Crystal; Space group; Functional; Energy above the hull (EAH) [meV atom⁻¹]; Atomization energy per atom [eV per atom]; Mass per unit volume [g/cc]; ΔHf (incl. SOC) [eV per atom]
K4PtO4; C2/m; r2SCAN meta-GGA; 0.0; 3.55; 4.10; -1.288